Cs2SnGeBr6 [P4/m, #83] by MACE-MPA-0 (machine-learned potential) => lowest q = 0 optical phonon frequency ν_opt (minus sign if imaginary) -109.7 cm^-1